Simulation summary

o-HfO2 [Pca2_1], complex of Al incorporated on the Hf sublattice and N incorporated on the O sublattice (Al_Hf–N_O), charge -1, spin 1/2, on the O site with 3 Hf at a mean 2.10 Å, about C1 symmetry, nucleus: N with 1 Al at 1.97 Å and 2 Hf at 2.22 to 2.23 Å, part of the defect and with the most spin
functional: HSE06
remark: the electron may be partly the host's own
p-projected spin magnetization within the atom's PAW sphere: 0.535 electrons

CH2NH adsorbed on the Al-terminated Ni2Al3(10-11) surface
functional: optB88-vdW//rev-vdW-DF2
remark: the same calculation in rev-vdW-DF2 missed its lab check
E_ads (negative if bound): -2.68 eV
formation energy (gas-phase references: CH4, NH3, H2): -0.33 eV

the reaction Rh(MeCp)(chd)* → Rh(cyclo[C(CH2)CHCHCHCH])(chd)* + H* on Rh(111) precovered with 7.6 O per nm², 1.57 nm² cell, chd: 1,3-cyclohexadiene
functional: RPBE//rev-vdW-DF2
remark: the layer has a lower arrangement that the search missed; the barrier may be too high, as the path starts above the reactants' lowest state; the layer rearranges into a higher form than its reference, and a lower one may exist; the search may have missed a lower arrangement of the layer; it binds differently on the clean surface
change in transition-state energy from the clean surface, with both energies relative to the gas: 1.02 eV

indium gallium oxide (amorphous, 1 In per 2 Ga), O atom (neighbours Ga at 1.85 Å (which has 4 O), Ga at 1.89 Å (4 O), Ga at 2.05 Å (5 O); 2.8 Å from the defect) at an O vacancy (charge +2; the missing O was bonded to 1 In and 2 Ga; nearest metals In at 2.1 Å, Ga at 2.2 Å, Ga at 2.4 Å, Ga at 3.0 Å and Ga at 3.7 Å), 1 eV line broadening, absolute energy scale set by the measured peak of ZnO
functional: r2SCAN with half a core hole
remark: not checked against measurements; a learned potential made the glass; includes a lasting rearrangement of the glass
maximum cross-section σ_max of the 1st of 4 O K-edge absorption peaks: 1.17 Mb
X-ray absorption cross-section σ at the 2nd of 4 O K-edge peaks: 0.70 Mb
peak absorption cross section σ_peak at the oxygen K edge (3rd peak out of 4): 0.69 Mb
absolute height of the 4th of 4 oxygen K-edge XAS peaks: 0.53 Mb

adsorbate-free Si(100) with buckled Si-Si dimers in a p(2×2) arrangement, O atom (in O4Ru; bonded to Ru, and to Si of the surface; O-Ru 2.04 Å, O-surface Si 1.60 Å; one of 2 alike) of reacted RuO4 (inserted into a surface Si-Si bond), coverage = 0.85/nm2
functional: HSE06 ΔSCF on r2SCAN+rVV10 geometries
remark: its lab check passed, but had no case like this; other products may be lower
O 1s binding energy (referenced to the vacuum level of the adsorbate-free surface, calibrated to one measured line): 534.76 eV

amorphous InGaZnO4 with a surface OH density of 6.9 nm⁻², band of the In-O stretch of OH bonded to Al and In (mixed with the bend of OH bonded to Al and In; the higher in wavenumber of 2 such; one mode per cell) at the reacting site before the step O-H* + O-AlMe2* → (O)2AlMe* + CH4 (earlier: AlMe3 monomer binds at O-H and loses Me as CH4), 1.2 nm² supercell
functional: PBEsol
remark: not checked against measurements; one small patch, and a learned potential made the glass
integrated IR absorption intensity per cell, polarised along the surface normal: 1.7 km/mol

ZnSe, Zn vacancy (V_Zn), ground-state configuration in each charge state
functional: HSEsol
remark: not checked against measurements
relaxation volume in charge state -2 with the Fermi level at the valence band maximum: -13.7 Å3
relaxation volume of the defect with charge -2, electron chemical potential at the CBM: -35.1 Å3
strain derivative of the defect formation energy, dE_f/dε, for biaxial tension in the (001) plane, q = -2, EF at the VBM: 47 meV/%
first derivative of the defect formation energy with respect to tensile strain, [110] uniaxial stress, q = -2, Fermi level pinned at the top of the valence band: 24 meV/%

amorphous In-Ga oxide (In:Ga = 3:1), Ga atom (neighbours O at 1.83, 1.91, 1.93, 1.96 and 2.16 Å; nearest metal In at 3.13 Å; 2.69 Å from the defect) at interstitial H (charge +1; as a hydroxyl; nearest metals In at 2.6 Å, Ga at 2.6 Å, Ga at 2.7 Å, In at 2.9 Å and In at 2.9 Å)
functional: HSE06 ΔSCF on r2SCAN geometries
remark: not checked against measurements; a learned potential made the glass; without the cell's charged background, about 0.2 eV higher per unit of positive charge
ΔEB(Ga 2p) with respect to the pristine-film Ga average: 0.13 eV

V [Im-3m], one chlorine atom captured by a single vacancy
functional: r2SCAN+rVV10 on rescaled r2SCAN geometries
remark: not checked against measurements; run without spin, though r2SCAN would give the crystal moments
log10 of the vacancy concentration per host atom required to trap 50% of the Cl at 100 °C: -35.2
log10 of the vacancy concentration per host atom required to trap 50% of the Cl at 400 °C: -20.2
log10 of the vacancy concentration per host atom required to trap 50% of the Cl at 800 °C: -13.2

substrate-free Hf0.5Zr0.5O2 film with a thickness of 6 cation layers, cut parallel to the (100) plane of the polar Pca21 crystal, polar axis c, Hf and Zr in alternate planes, 1×2 cell, bare, doped with 1 La for Hf and 1 F for O per 51 Å² cell, dopants in the second cation layer at the face with the lower vacuum level before doping
functional: r2SCAN+rVV10
remark: not checked against measurements; the k-mesh can miss a band edge
IE on the side of the slab with the higher vacuum level before doping: 7.58 eV
vacuum level minus VBM at the face whose vacuum level was lower before doping: 7.98 eV
EA of the face with the higher vacuum level before doping: 3.44 eV
electron affinity of the surface that had the lower vacuum level before doping: 3.83 eV
theoretical band gap Eg (counting any surface states): 4.15 eV

an extra Ag atom in amorphous SiO2 with one OH group to six Si, Fermi level at mid-gap
functional: DD-PBE0 on r2SCAN geometries
remark: not checked against measurements; the glass is a bond-switching model
preferred charge state: 1 e

non-crystalline In–Ga–Zn oxide with [In]:[Ga]:[Zn] = 5:1:3, H atom (neighbours In at 1.84 Å (which has 4 O), In at 1.94 Å (5 O); nearest O at 2.70 and 2.71 Å; H at 2.29 Å) at an O vacancy holding two H (charge 0; as two H on metals; the missing O was bonded to 2 In and 2 Zn; nearest metals In at 2.1 Å, Zn at 2.3 Å, In at 2.4 Å, Zn at 2.6 Å and Zn at 3.7 Å)
functional: r2SCAN
remark: such values missed their lab check, which had only other elements; a learned potential made the glass
nuclear quadrupole coupling constant C_Q of ²H: 0.063 MHz
quadrupolar asymmetry parameter ηQ: 0.16

reaction Pt(CH3)2(CO)2* → Pt(CH3)(CO)2* + CH3* on Si-terminated PtSi(011) (axes b < a < c) precovered with 17.7 Pt per nm², 1.58 nm² surface supercell
functional: rev-vdW-DF2
remark: this method missed its lab check on clean surfaces' barriers; an adsorbed state may be short-lived; it may split as it lands
reaction barrier measured from the adsorbed reactant: 0.50 eV

an O vacancy holding one H in amorphous In-Ta oxide (In:Ta = 5:1), charge -1, with H bonded to In at 1.77 Å, In at 2.25 Å, and 2.43 Å from the nearest O
functional: r2SCAN
remark: a learned potential made the glass; this method's wavenumbers just missed their lab check
highest hydrogen mode frequency, harmonic: 1573 1/cm
Bader charge of H: -0.42 e

amorphous Si2N2O with 1.7 NH2, 3.4 OH and 3.4 NH per nm², etch step (*NH)(*O)SiF2 + HF(g) + HF(g) → (*NH)SiF3 + *OH + HF(g) (HF breaking the Si-O back bond, with a second HF as the proton's relay; once the site has reacted with 1 HF), at the Si that starts bonded to F at 1.58, F at 1.60, O at 1.62 and N at 1.68 Å, whose 1.62 Å bond breaks, 1.18 nm² cell
functional: r2SCAN+rVV10
remark: its edge-sharing tetrahedra may be unusually reactive; one patch of a glass that a learned potential made; one site of one small amorphous model; the surface is metastable, as it has a lower form
zero-point correction ΔE_ZPE to the energy of reaction from isolated reactants to isolated products: 0.10 eV

monoclinic ZrO2 [P2_1/c], complex of Cl incorporated on the O sublattice and F incorporated on the O sublattice (Cl_O–F_O), charge +1, spin 1/2, on the O site with 3 Zr at a mean 2.09 Å and the O site with 3 Zr at a mean 2.09 Å, about C1 symmetry, nucleus: Zr with 7 O at 2.05 to 2.26 Å, 3.23 Å from the atom with the most spin
functional: r2SCAN on HSE06 geometries
Voronoi spin population of the atom: 0.055 electrons

HfSiO4 [I4_1/amd], Mn incorporated on the Hf sublattice (Mn_Hf), charge -2, spin 5/2, about D2d symmetry, nucleus: O with 1 Si at 1.60 Å, 1 Hf at 2.03 Å and 1 Mn at 2.42 Å, 2.42 Å from the atom with the most spin, mean of 4 alike
functional: r2SCAN on HSE06 geometries
remark: in a test radical the isotropic part was over 25% off the all-electron value
isotropic hyperfine parameter a for ¹⁷O: -5.47 MHz
¹⁷O anisotropic HFCC A_aniso (A∥ = A_iso + 2A_aniso): -1.22 MHz

β-Si3N4(0001) with a mixed termination of 6.0 NH and 6.0 Cl per nm², etch step (*N)2(*NH)SiCl + HF(g) + HF(g) → (*N)(*NH)SiClF + *NH + HF(g) (HF breaking the Si-N back bond (to *N), with a second HF as the proton's relay), 1.50 nm² supercell
functional: r2SCAN+rVV10
remark: this method missed its lab check on barriers; a higher saddle may lie on the way; the saddle covers only a later part of the step; the saddle covers only part of the step
reverse barrier from the adsorbed products: 1.38 eV

AlN, aluminum–nitrogen divacancy (V_Al–V_N), spin state with total moment 1 μB for defect charge -1 and 0 μB for defect charge -2
functional: r2SCAN
remark: such energies were too low in their lab check
vertical luminescence energy for conduction-band electron capture, initial defect charge -1: 1.73 eV
optical ionization energy (vertical) for electron detrapping from charge -2: 3.49 eV
vertical PL energy, valence band hole captured by the defect at q = -2: 1.41 eV
Franck-Condon photoionization energy for hole release from charge -1: 3.18 eV

3C-SiC [F-43m], Mo incorporated on the Si sublattice (Mo_Si), spin state with total moment 1 μB for defect charge +1 and 2 μB for defect charge 0
functional: HSE06
remark: such barriers missed their lab check, and real ones can be far lower
height of the crossing point above the initial-state minimum in the configuration coordinate diagram, electron capture at q = +1: 0.33 eV
Marcus barrier height for electron trapping at the defect with charge +1: 0.31 eV
Marcus activation energy for hole capture by the defect in charge state 0: 0.68 eV

V_Si near the pseudomorphic Ge/Si(001) interface, Si side of interface 1, 2.1 Å in, site bound to 4 Si
functional: TASK
remark: one site in one model; the defect moves or rebonds away from this site; a nearby site is lower; the same calculation in HSE06 missed its lab check
trap energy ET − EV for the -1/-2 transition, referenced to the Ge valence band: 0.05 eV

Si diffusion along the fcc-Al (001) Σ5 twist grain boundary
functional: PBEsol
remark: the same calculation in r2SCAN missed its lab check
migration barrier of the Si_Al–V_Al complex in the [310] direction: 0.38 eV
migration barrier of the Si_Al–V_Al complex in the [-130] direction: 0.26 eV
diffusion barrier of the Si interstitial or interstitialcy along [310]: 0.46 eV
diffusion barrier of the Si interstitial or interstitialcy along [-130]: 0.47 eV

Co [P63/mmc], (6-1-50) surface, unreconstructed, terrace ending in a close pair of planes, vicinal to (10-10), second lowest-energy edge termination in PBEsol, whose least coordinated atom is Co with 5 neighbours
functional: PBEsol
remark: not checked against measurements
E_vac − EF: 4.60 eV
measured: Co (phase not stated): work function = 5 eV (clean surface in vacuum)

bixbyite In2O3 [Ia-3], C on O's site next to Ti on In's site, in its lowest form at each charge
functional: DD-r2SCAN
remark: not checked against measurements
relaxation volume in charge state +2 with the Fermi level at the valence band maximum: 0.2 Å3
relaxation volume of the defect with charge +2, electron chemical potential at the CBM: 11.6 Å3